{"compound": "CaLaPt4Sn2", "space_group": "P-6m2, hexagonal", "system": "antimony atom occupying a tin lattice site (SbSn), 1 in 8", "method": "PET-OMat-S (machine-learned potential)", "substitution energy [eV]": 0.13}
{"compound": "Zr5InPb3", "space_group": "P63/mcm, hexagonal", "system": "cadmium atom occupying an indium lattice site (CdIn), 1 in 4", "method": "DFT (PBEsol)", "substitution energy [eV]": 0.36}